Crystal & Symmetry & Theory & Static refractive index n(0) & Electronic contribution to the dielectric constant & Real part of the complex refractive index at 589 nm & Optical anisotropy Δn in the long-wavelength limit & Optical birefringence at 589 nm & Abbe coefficient \\
\hline
BaZnTe2O7 & Ama2 & r²SCAN shifted to the HSE06 gap & 1.96 & 3.86 & 2.01 & 0.104 & 0.119 & 29 \\
C9H13N5O5 & P2_1 & r²SCAN+rVV10 shifted to the HSE06 gap & 1.72 & 2.96 & 1.77 & 0.359 & 0.431 & 20 \\